Simulation summary

According to HSE06 on r2SCAN+rVV10 geometries, an unsupported (011) nanosheet comprising 8 cationic layers of orthorhombic Pca21-ZrO2 (P along c, 1 F⁻ added to the P+ surface and 1 H⁺ to the P− surface per 38 Å²) (remark: not checked against measurements; sensitive to the arrangement of H) has a vacuum level difference between the polar faces (positive minus negative) of 2.57 eV.